DFT results

- Cu2IrHg in P4/mmm, tetragonal: PET-OMAD-S (machine-learned potential) atomic volume 14 Å³ per atom
- Mg2CdHgSSe3 in Amm2, orthorhombic: evGW0@PBEsol calculated band gap 1.9 eV
- YPt6B2 in P6/mmm, hexagonal: HSE12s average DOS within approximately ±0.2 eV of the Fermi level 0.226 states/eV per atom
- Na2GeBr4 in Cmmm, orthorhombic: rev-vdW-DF2 atomic volume 30 Å³ per atom